Within r2SCAN with half a core hole, the O atom (of those within 4 Å) whose 1s level changes most at an O vacancy (charge +2) in amorphous 1:3:2 indium-gallium-zinc oxide (remark: such values missed their lab check; a learned potential made the glass; some sites include a lasting rearrangement of the glass) is found to have a shift of the centroid of the O K-edge absorption (relative to the same atom without the defect, mean over the 5 sites where it's bonded to 1 In and 2 Ga) of -0.08 eV, a shift of the centroid of the O K-edge absorption (relative to the same atom without the defect, mean over the 6 sites where it's bonded to 1 In, 2 Ga and 1 Zn) of -0.24 eV, a shift of the centroid of the O K-edge absorption (relative to the same atom without the defect, mean over the 3 sites where it's bonded to 1 In, 1 Ga and 1 Zn) of -0.14 eV and a shift of the centroid of the O K-edge absorption (relative to the same atom without the defect, mean over the 3 sites where it's bonded to 1 In, 1 Ga and 2 Zn) of -0.10 eV.

The O atom (of those within 4 Å) whose 1s level changes most at an O vacancy (charge 0) in amorphous 1:1:4 indium-gallium-zinc oxide was studied in LAK with a full core hole on r2SCAN geometries (remark: such values missed their lab check; a learned potential made the glass; some sites may ionize in a larger cell; some sites include a lasting rearrangement of the glass), where its shift of the centroid of the O K-edge absorption (relative to the same atom without the defect, mean over 25 sites) equals -0.07 eV, its shift of the centroid of the O K-edge absorption (relative to the same atom without the defect, lowest of 25 sites) equals -0.47 eV, its shift of the centroid of the O K-edge absorption (relative to the same atom without the defect, highest of 25 sites) equals 0.28 eV, its scatter (1σ) of the shift of the centroid of the O K-edge absorption (over 25 sites) equals 0.19 eV, its shift of the centroid of the O K-edge absorption (relative to the same atom without the defect, mean over the 5 sites where it's bonded to 1 Ga and 3 Zn) equals -0.04 eV and its shift of the centroid of the O K-edge absorption (relative to the same atom without the defect, mean over the 3 sites where it's bonded to 2 In and 2 Zn) equals 0.05 eV.

A hydroxyl's O at interstitial H (charge +1) in amorphous In-Zn oxide (In:Zn = 1:3) was studied in r2SCAN with a full core hole (remark: such values missed their lab check; a learned potential made the glass; some sites include a lasting rearrangement of the glass), where its shift of the centroid of the O K-edge absorption (relative to the same atom without the defect, mean over the 8 sites where it's bonded to 1 In and 2 Zn) equals 0.87 eV and its shift of the centroid of the O K-edge absorption (relative to the same atom without the defect, mean over the 12 sites where it's bonded to 3 Zn) equals 0.91 eV.

The O atom (of those within 4 Å) whose 1s level changes most at an O vacancy (charge +2) in InGaZnO4 quenched into the amorphous state at 270 K ps⁻¹ was studied in LAK with a full core hole on r2SCAN geometries (remark: such values missed their lab check; a learned potential made the glass; some sites aren't minima in HSE06; some sites include a lasting rearrangement of the glass), where its shift of the centroid of the O K-edge absorption (relative to the same atom without the defect, mean over the 6 sites where it's bonded to 1 In and 2 Ga) equals -0.19 eV and its shift of the centroid of the O K-edge absorption (relative to the same atom without the defect, mean over the 5 sites where it's bonded to 1 In, 1 Ga and 2 Zn) equals -0.05 eV.